First-principles data

revTPSS gives GeMgO2 (space group P4mm) a computed minimum direct energy gap of 1.647 eV.

HSEsol predicts that Sn2Si3Ge5 (space group I-4m2) (+3% biaxial strain in the (100) plane, other dimensions held) (remark: doubtful: the step to a band edge, which was taken from another method's bands, may not hold here) has a computed minimum direct energy gap of 0.326 eV.

GW (G0W0 from PBE) gives ordered Mg0.75Zn0.25O (space group C2/m) a computed minimum direct energy gap of 5.538 eV.

DFT (LDA) gives NbO8Rb3 (space group I-42m) a computed minimum direct energy gap of 2.923 eV.